{"formula": "Ta3NbW", "sg": "C2/m", "xc": "r²SCAN", "plasma frequency ωp [eV]": 6.30, "√⟨v_F²⟩ [×10⁵ m/s]": 4.99, "ρ0 × λ [×10⁻¹⁶ Ω m²]": 6.68, "ħω_p,min [eV]": 6.16, "plasma frequency along the direction where it is highest [eV]": 6.50, "ρ0λ along the best axis [×10⁻¹⁶ Ω m²]": 6.45}